Experiment gives V2Si (phase not stated) a density of 5.48 g/cm³ (288 to 298 K).
Task: estimate the r2SCAN meta-GGA result for V2Si (Pnma).
Answer: density 5.41 g/cm3, energy above the convex hull of competing phases 40 meV/atom, atomisation energy per atom 5.21 eV/atom and DOS at EF 0.25 per eV per atom

Task: estimate the r2SCAN meta-GGA result for InGeSe (R-3m, No. 166).
Answer: r2SCAN electronic dielectric constant 9.14

Task: estimate the r2SCAN meta-GGA result for Sn2CdBeAs4 (I-4, No. 82).
Answer: density 5.44 g/cm3, energy above the convex hull of competing phases 23 meV/atom and atomisation energy per atom 3.06 eV/atom

Q: What does HSE06 hybrid DFT give for half-Heusler RhHfSb?
A: The ΔHf is -1.21 eV/atom.

Q: What does r2SCAN meta-GGA give for Nb5NaSe8 (C2/m, No. 12)?
A: The current spin polarization (I_maj − I_min)/(I_maj + I_min) is 0.00 %, the smallest unscreened plasma frequency for any polarisation direction is 0.66 eV, the largest principal plasma frequency is 2.56 eV, the product of bulk resistivity and electron mean free path is 51.5 10⁻¹⁶ Ω m², the ρ × λ (best axis) is 24.4 10⁻¹⁶ Ω m² and the highest ρλ among the transport axes is 257.5 10⁻¹⁶ Ω m².

Task: estimate the r2SCAN+rVV10 result for AlCdSbTe (Pmn2_1, No. 31) (temperature: 300).
Answer: largest eigenvalue of κ_lat (r2SCAN, phonon BTE, T = 300 K) 6.54 W/m-K, direction-averaged phonon thermal conductivity of the isotopically pure crystal at 300 K from the Boltzmann transport equation with r2SCAN 5.39 W/m-K, Γ_4ph/Γ_total of heat-carrying phonons at 300 K (r2SCAN, BTE) 18.4 %, thermal-conductivity-weighted median phonon mean free path at 300 K from r2SCAN BTE calculations 161.9 nm, κL along a at 300 K (BTE, r2SCAN) 6.54 W/m-K and b-axis lattice thermal conductivity at 300 K from the Boltzmann transport equation with r2SCAN 4.29 W/m-K

Task: estimate the r2SCAN meta-GGA result for Ir6Ca4O19 (I23, No. 197).
Answer: width of the photon-energy interval showing hyperbolic behaviour 0.00 eV, C* 28, lightness L* 39, colour coordinate a* 20, b* value -20 and fraction of incident solar radiation absorbed by a flat surface 65 %

Task: estimate the r2SCAN, for the best-conducting or the mean polarisation result for TaCo4Ga3 (I4/mmm) (remark: above a zero of ε1 at 1.01 eV that is too damped to count).
Answer: lowest plasmon energy (best-conducting or mean polarization) 19.76 eV